formula	space group	system	method	result
monoclinic Bi₂SbAsSe₃Te₃	Pm, no. 6	-	PBE+D3(BJ)	E_mix (ref. Bi₂Sb₂Se₃Te₃ and Bi₂As₂Se₃Te₃, both Pm) -8.226 meV/atom
cubic ordered Ga₀.₇₅Al₀.₂₅N	P4̄3m, no. 215	neutral missing gallium atom, supercell size: 32 atoms	r²SCAN+D4	total spin moment per cell 3 μB; largest on-site spin moment 0.473 μB